Formula  Case  Theory  Remark  net Bader charge of the lower W normalized to interface area [e/nm²]  net areal Bader charge of the upper TaSi<sub>2</sub> layer [e/nm²]
the bcc W(110) / C40 TaSi2(0001) junction  listed from the bottom up, matched at 11:4 surface cells, strained by up to 1.9%, each crystal's close-packed rows turned from the last one's by 11°  r²SCAN  an idealized interface  0.5  -0.5